Computed values

a constant relaxation time in r2SCAN gives chalcopyrite CdSiAs2 (temperature: 300, doping: 18) a Seebeck coefficient with 10¹⁸ electrons per cm³ at 300 K from the bands alone of -182 μV/K and a Seebeck coefficient with 10¹⁸ holes per cm³ at 300 K from the bands alone of 365 μV/K.